With DFT-r2SCAN, we obtain for Ca2Pd3Au9 (C222, no. 21) a formation energy of -0.4 eV/atom.
Calculations on BaCa4Zn2 (Cmmm) with DFT-r2SCAN yield a formation energy of -0.1 eV/atom.